First-principles data

We ran PBEsol on HSE06 geometries on interstitial Rh in wurtzite GaN (space group P63mc) (charge +1, spin 1, about C3v symmetry, nucleus: Ga with 4 N at 1.84 to 2.13 Å and 1 Rh at 2.30 Å, 2.3 Å from the atom with the most spin, mean of 3 alike) (remark: the isotropic part lacks core polarization) and found that its isotropic ⁶⁹Ga hyperfine coupling a is -28.3 MHz and its axial ⁶⁹Ga hyperfine coupling b (A∥ = a + 2b) is 1.23 MHz.